Computed values

HSE06+D3(BJ) predicts that Sb₂Te₃Se₂ (space group Cm) has a directionally averaged hole effective mass (harmonic mean) of 0.672 m₀.
rSCAN gives CaMgF4 (space group P4/mmm) a directionally averaged hole effective mass (harmonic mean) of 1.960 m₀.
HSE predicts that Ga₂Si₂O₇ (space group C2/m) (remark: doubtful) has a directionally averaged hole effective mass (harmonic mean) of 1.510 m₀.
r²SCAN gives BaAuBiSe3 (space group P21/m) a directionally averaged hole effective mass (harmonic mean) of 1.260 m₀.
GLLB-SC predicts that an isolated sheet of Hf₂ZrS₂Se₄ (space group C2/m) (2-layer slab) has a directionally averaged hole effective mass (harmonic mean) of 0.237 m₀.
vdW-DF3-opt1 gives Bi₂VSbO₈ (space group I4̄) a directionally averaged hole effective mass (harmonic mean) of 1.241 m₀.
DFT-LDA gives ordered Sb₂Te₀.₅Se₂.₅ (space group Cm) (remark: doubtful: the gap is so narrow that the bands may be inverted) a directionally averaged hole effective mass (harmonic mean) of 0.174 m₀.
r²SCAN gives CsKMg₂As₂ (space group P4mm) a directionally averaged hole effective mass (harmonic mean) of 0.658 m₀, an arithmetic mean of the Voigt and Reuss shear moduli of 14.48 GPa, a Young's modulus (Voigt–Reuss–Hill average) of 35.44 GPa, a C11 of 64.68 GPa, a C12 of 6.61 GPa and a C13 of 11.66 GPa.
r2SCAN+rVV10 predicts that Ra₄Mg₄SbP₃H₄ (space group P3m1) has a directionally averaged hole effective mass (harmonic mean) of 0.867 m₀.
optPBE-vdW predicts that Pb₃Se₂Br₂ (space group P1̄) has a directionally averaged hole effective mass (harmonic mean) of 0.416 m₀.
r²SCAN gives La₃Li₃Sb₄ (space group I4̄3d) a directionally averaged hole effective mass (harmonic mean) of 0.420 m₀.
N12 gives an isolated sheet of PbCdBr₂I₂ (space group C2/m) (4-layer slab) a directionally averaged hole effective mass (harmonic mean) of 0.729 m₀.
WC gives BeZnS₂ (space group Pmn2₁) (remark: doubtful) a directionally averaged hole effective mass (harmonic mean) of 0.736 m₀.
DFT-LDA gives B₂TeSeS₂ (space group P1̄) a directionally averaged hole effective mass (harmonic mean) of 0.464 m₀.
MGGAC gives BaSr₃Sn₂O₈ (space group Cm) (remark: doubtful) a directionally averaged hole effective mass (harmonic mean) of 5.080 m₀.
TASK predicts that AuAlClBr3 (space group P1) has a directionally averaged hole effective mass (harmonic mean) of 1.241 m₀.
revTPSS gives TiSnO₄ (space group I4₁md) a directionally averaged hole effective mass (harmonic mean) of 1.692 m₀.
HISS gives Lu4Sc2IrO12 (space group P1) (remark: doubtful) a directionally averaged hole effective mass (harmonic mean) of 1.946 m₀.
GGA-PBEsol gives Ag2HgO4 (space group I41/a) (remark: doubtful) a directionally averaged hole effective mass (harmonic mean) of 2.518 m₀.
mBEEF predicts that LiSr₄Ta₃O₁₂ (space group Im3̄m) (remark: doubtful) has a directionally averaged hole effective mass (harmonic mean) of 1.665 m₀.
rVV10 predicts that WSTe (space group Imm2) has a directionally averaged hole effective mass (harmonic mean) of 1.184 m₀.
r²SCAN predicts that AlGaNb₂O₈ (space group Cm) (remark: doubtful) has a directionally averaged hole effective mass (harmonic mean) of 2.628 m₀.
GAM gives CsK2Au3C6 (space group C2/m) a directionally averaged hole effective mass (harmonic mean) of 0.825 m₀ and an E_mix (ref. CsAuC₂ and KAuC₂, both P4/mmm) of 12.77 meV atom⁻¹.
GGA-PBEsol predicts that SrScAgSeTe2 (space group Cmcm) has a directionally averaged hole effective mass (harmonic mean) of 0.256 m₀, an arithmetic mean of the Voigt and Reuss shear moduli of 26.55 GPa, a Young's modulus (Voigt–Reuss–Hill average) of 67.46 GPa, a νH of 0.271 and a longitudinal sound velocity vl (polycrystalline) of 3.721 km/s.